Calculated properties

PBEsol run on GeSi5N8 [I-4] finished: electron effective mass = 0.66 m0
LDA run on VPt2Te6 [C2/m, #12] finished: V/N = 25 Å^3/atom
rigid-ion Morse (force field) run on MgZnSi2O6 [R3, #146], +1.5% biaxial strain in the (10-10) plane, other dimensions held finished: E(ε) − E(0) = 5.349 meV per atom, average in-plane normal stress (+ tensile, − compressive) = 5.869 GPa
PBE run on GeSiO4 [Imm2] (remark: doubtful) finished: hole eff. mass (directional harmonic avg.) = 2.215 m0
PBEsol run on ZrTiN2 [P4/mmm, #123] finished: formation enthalpy = -1.8 eV atom⁻¹
PBEsol run on W2TeReO12 [Pmmm, #47] finished: V/N = 14 Å^3/atom
PBE+D4 run on Sb2S3, sheet, +1.6% uniaxial strain along a shortest lattice vector finished: calculated direct gap E_g,dir = 1.007 eV
AM05 run on LiMn2S4 [Fd-3m, #227], -2.25% uniaxial strain along [110] (remark: doubtful) finished: N(E) within ~0.4 eV of E_F = 0.464 states/eV per atom, electron spin polarization in an energy window around E_F = -82.87 %